DFT results

compound & space group & case & functional & remark & E$_f$ [eV] \\
\hline
triclinic In$_5$Ga$_2$As$_7$ & No. 1 & neutral Ga$_\text{In}$ center (site 5 of 5), 28-atom supercell, referenced to the pure elements & vdW-DF-cx & doubtful: it includes the strain energy of another functional's geometry & -0.24 \\